First-principles data

When Mo$_3$S$_4$SeTe (No. 8) is calculated with r²SCAN+D3(BJ), the CBM effective mass is 0.64 m_e.
We ran rev-vdW-DF2 on a sheet of Mo2S3Se (Cm) (1 layer) and found that its CBM effective mass is 0.53 m_e.
When a sheet of BiSb3Te6 (Cm) (3 layers) is calculated with PBE+D3(BJ), the CBM effective mass is 0.09 m_e.
We ran revTPSS on Pb$_4$S$_2$SeTe (No. 12) (remark: doubtful) and found that its CBM effective mass is 0.14 m_e.
When cubic BaTiO$_3$ is calculated with r²SCAN, the CBM effective mass is 0.64 m_e. In the lab, BaTiO3 (P4mm) shows an electron mass of 6.5 m_e.
We ran r²SCAN+D3(BJ)-ATM on a free-standing 2D crystal of 3R-MoS$_2$ (layer count 1) and found that its CBM effective mass is 0.43 m_e.
We ran GGA-PBEsol on Sc6Ga2BAl3N12 (P31m) and found that its CBM effective mass is 0.34 m_e.
When Cs$_4$ZnHgCl$_8$ (No. 6) is calculated with GGA-PBEsol, the CBM effective mass is 0.76 m_e.
We ran GGA-PBE on Cs$_6$TeSF$_2$ (No. 225) and found that its CBM effective mass is 0.27 m_e.
We ran PBE+D3(BJ) on Nb$_2$Br$_7$Cl (No. 8) and found that its CBM effective mass is 1.73 m_e.
When a sheet of orthorhombic GeS (Pnma) (2 layers) is calculated with r²SCAN, the CBM effective mass is 1.26 m_e.
When In$_3$Se$_2$S (No. 8) is calculated with LDA, the CBM effective mass is 0.08 m_e.